Computed values

When conduction electrons in AgCuIn₂Te₂Se₂ in No. 5 is calculated with r2SCAN + spin-orbit coupling (remark: The undoped crystal's own electrons and holes change the coefficient by 10 μV/K or more up to 10¹⁸ per cm³ at 600 K and up to 10¹⁹ at 900 K, and the second set's often at heavier doping and lower temperature too. Those values hang on the gap, and on giving electrons and holes the same relaxation time. r2SCAN usually makes a gap too narrow. HSE06 gives these bands a gap of 0.65 eV), the thermopower at 900 K for a doping level of 1e+18 cm⁻³ is -105 μV/K and the thermopower at 900 K for a doping level of 1e+19 cm⁻³ is -123 μV/K.

When BeCN2 in I-4m2 (at 300 K) is calculated with r²SCAN, the median free path of the heat carriers is 38 nm, the median group velocity of heat-carrying phonons is 6.0 km s⁻¹ and the median lifetime of heat-carrying phonons is 6.6 ps.